Computed values

At the ωB97M-V//r2SCAN+rVV10 level, the etch step *Al + *OH + HBr(g) → *Al-Br + H2O(g) (HBr turning OH into H2O) on hydroxylated α-Al2O3(1-102), with 4.1 terminal OH and 4.1 bridging OH per nm² (1.22 nm^2 surface supercell) (remark: not checked against measurements; a better way to the gas may need less) shows a desorption energy of the gaseous reaction product of 1.52 eV.